First-principles data

formula & system & method & remark & result \\
\hline
amorphous InGaZnO4 with 6.9 OH per nm² & band of the bend of OH bonded to two Zn (the highest in wavenumber of 3 such; one mode per cell) at the reacting site before the step O-MoO2Cl* + H2O → O-MoO2(OH)* + HCl (earlier: MoO2Cl2 binds at O-H and loses Cl as HCl), 1.2 nm² cell & r2SCAN+rVV10 & not checked against measurements; one small patch, and a learned potential made the glass & out-of-plane IR intensity per cell 0.8 km/mol \\
amorphous SiO2 with 4.1 OH per nm² & band of the antisymmetric Si-O stretch of O bonded to two Si (mixed with the Si-O stretch of OH bonded to Si; bend of OH bonded to Si; the lower in wavenumber of 2 such; 2 modes per cell) at the reacting site after the step O-H* + O-Si(nPr)Cl2* → (O)2Si(nPr)Cl* + HCl (earlier: Si(nPr)Cl3 binds at O-H and loses Cl as HCl), 1.5 nm² cell & rev-vdW-DF2 & not checked against measurements; one small patch, and a learned potential made the glass; the product may have lower forms & out-of-plane IR intensity per cell 58 km/mol \\
H-passivated Si(100)-2×1 surface made up of H–Si–Si–H dimers & band of the rock of CH2 bonded to C and N (mixed with the rock of CH3 bonded to C; 6 modes per cell) at the reacting site after the step Si-H* + Hf(NEt2)4 → Si-Hf(NEt2)3* + HNEt2, supercell cross-section 1.2 nm² & r2SCAN+rVV10 & not checked against measurements; the product may have lower forms & out-of-plane IR intensity per cell 1.8 km/mol \\
hydroxyl-terminated α-Al₂O₃(0001) (15.3 μ-OH/nm²) & band of the C-C stretch of CH bonded to two C and Ru (mixed with the bend of CH bonded to two C and Ru; C-C stretch of CH2 bonded to two C; the higher in wavenumber of 2 such; one mode per cell) at the reacting site after the step O-H* + Ru(EtCp)2 → O-Ru(EtCp)* + EtCpH, supercell cross-section 1.4 nm² & r2SCAN+rVV10 & not checked against measurements; the product may have lower forms & out-of-plane IR intensity per cell 0.0 km/mol \\
(2×1)-reconstructed Si₀.₂₅Ge₀.₇₅(001) surface terminated with hydrogen except at the reaction site & band of the scissor of BH2 bonded to two Si (one mode per cell) at the reacting site after the step B2H6(g) → BH3* + BH3(g) (at the two atoms of one dimer (bare Si and bare Si)), supercell cross-section 2.5 nm² & DFT (PBEsol) & not checked against measurements; the product may have lower forms & out-of-plane IR intensity per cell 7.3 km/mol \\
β-phase Si₃N₄ (0001) surface with areal densities of 6.0 NH₂/nm² and 6.0 NH/nm² & band of the scissor of NH2 bonded to Si (2 modes per cell) at the reacting site after the step N-H* + Ru(EtCp)(dmpd) → N-Ru(EtCp)* + Hdmpd (dmpd = 2,4-dimethylpentadienyl), supercell cross-section 1.5 nm² & rev-vdW-DF2 & not checked against measurements; the product may have lower forms & out-of-plane IR intensity per cell 7.2 km/mol \\
clean (1̄11) facet of m-HfO₂ & band of the Hf-F stretch of F bonded to Hf and Mo (mixed with the symmetric Mo-F stretch of F bonded to Hf and Mo; the highest in wavenumber of 3 such; one mode per cell) at the reacting site after the step MoF6 → MoF5* + F*, supercell cross-section 1.3 nm² & DFT (PBEsol) & not checked against measurements; other bonds also changed, which the equation doesn't show; the product may have lower forms; rough, from few k-points & total in-plane IR intensity per cell (both components added) 5.2 km/mol \\
adsorbate-free Mo(110) & band of the symmetric Mo-C stretch of CH bonded to two C and Mo (mixed with the symmetric Mo-C stretch of CH bonded to two C and two Mo; one mode per cell) at the reacting site after the step C5H5* → C5H4* + H* (earlier: Cp is adsorbed alone), supercell cross-section 1.1 nm² & r2SCAN+rVV10 & not checked against measurements; the product may have lower forms & out-of-plane IR intensity per cell 1.0 km/mol \\
bare monoclinic ZrO2(-111) & band of the antisymmetric Zr-O stretch of O bonded to Hf and three Zr (mixed with the Zr-O stretch of O bonded to Hf and two Zr; one mode per cell) at the reacting site after the step HfCl3* → HfCl2* + Cl* (earlier: HfCl4 dissociates at its bond to Cl), 1.3 nm² cell & rev-vdW-DF2 & not checked against measurements; the product may have lower forms; less sure, as it couples to atoms that were held & out-of-plane IR intensity per cell 0.5 km/mol \\
Ru(0001), with a quarter layer of O in hcp hollows (2×2) & band of the symmetric Ru-O stretch of O bonded to three Ru (4 modes per cell), supercell cross-section 1.0 nm² & r2SCAN+rVV10 & not checked against measurements & out-of-plane IR intensity per cell 14 km/mol \\
Ir(111) surface with a (2×2) overlayer of O in fcc hollows at 0.25 ML coverage & band of the symmetric C-H stretch of CH3 bonded to C (one mode per cell) at the reacting site after the step Ru(EtCp)2 → C14H17Ru* + H* (Ru(EtCp)2 dissociates at a C-H bond of an ethyl's CH3), supercell cross-section 1.0 nm² & DFT (PBEsol) & not checked against measurements; the product may have lower forms & out-of-plane IR intensity per cell 1.4 km/mol \\
4H-SiC(0001), with one OH on each top Si atom & band of the torsion of OH bonded to Si (mixed with the bend of OH bonded to Hf and Si; one mode per cell) at the reacting site after the step O-H* + HfCl4 → O-HfCl3* + HCl, 1.0 nm² cell & r2SCAN+rVV10 & not checked against measurements; an idealized termination; the product may have lower forms & out-of-plane IR intensity per cell 0.0 km/mol \\
O/W(110) (2×1), 0.5 ML in threefold hollow sites & band of the Hf-Cl stretch of Cl bonded to Hf and W (mixed with the W-O stretch of O bonded to Hf and two W; one mode per cell) at the reacting site after the step HfCl4 → HfCl3* + Cl*, supercell cross-section 1.1 nm² & r2SCAN+rVV10 & not checked against measurements; the product may have lower forms & out-of-plane IR intensity per cell 2.1 km/mol \\
bare wurtzite ZnO(10-10) & band of the Mo-O stretch of O bonded to Mo and Zn (one mode per cell) at the reacting site after the step MoO2Cl2 → MoO2Cl* + Cl*, 1.3 nm² cell & rev-vdW-DF2 & not checked against measurements; the product may have lower forms & out-of-plane IR intensity per cell 1.3 km/mol \\
OH/H-terminated GaAs(110) (one OH on each surface Ga, one H on each surface As) & band of the Ga-O stretch of OH bonded to Ga (3 modes per cell) at the reacting site after the step O-H* + SiMe3(NMe2) → O-SiMe3* + HNMe2, supercell cross-section 1.4 nm² & r2SCAN+rVV10 & not checked against measurements; the product may have lower forms & out-of-plane IR intensity per cell 35 km/mol \\
hexagonal-phase La₂O₃(0001), bare & band of the rock of CH3 bonded to Si (the higher in wavenumber of 2 such; 2 modes per cell) at the reacting site after the step SiMe3(NMe2) → SiMe3* + NMe2*, supercell cross-section 1.2 nm² & rev-vdW-DF2 & not checked against measurements; the product may have lower forms & out-of-plane IR intensity per cell 0.7 km/mol \\